Calculated properties

| Crystal | Case | Method | Remark | Result |
|---|---|---|---|---|
| bare NiAl(110) following fluorine adsorption, 26.0 × 10¹⁴ cm⁻² F added | cell area 0.92 nm² | r2SCAN+rVV10 | a rebuilt layer, which a real surface needn't reach; from a provisional projection | avg. ICOHP(Al–Ni) before modification (intact back bonds, lifted surface Al bound to 3 added F) -1.63 eV; ⟨ICOHP⟩ of intact Al–Ni back bonds after modification (lifted surface Al carrying 3 added F) -2.15 eV |
| Ni(111) surface carrying 19.2 adsorbed hydrogen atoms per nm², with no termination before adsorption | cell area 0.62 nm² | r2SCAN+rVV10 | from a provisional projection | initial-state average ICOHP of the back bonds to Ni left unbroken, for surface Ni that gains 3 added H neighbors -1.09 eV; final-state average ICOHP of the unbroken back bonds to Ni of surface Ni atoms having 3 added H neighbors -0.86 eV |